Pb18TiSnO22 (space group I4) | HSE06+D3 | computed SOC-corrected band gap 2.29 eV | mass per unit volume 9.48 g/cm^3 | energy relative to the most stable decomposition products 18 meV/atom
AlB2-type ThNi2 | PBEsol | net spin moment 0.00 Bohr magnetons per atom
SrPt4As6 (space group C2/c, no. 15) | HSE06 | computed energy gap 0.44 eV
nickel metasilicate (space group C2/c, no. 15) | r2SCAN | mass per unit volume 4.20 g/cm^3 | energy relative to the most stable decomposition products 31 meV/atom | crystal binding energy relative to isolated atoms 5.82 eV per atom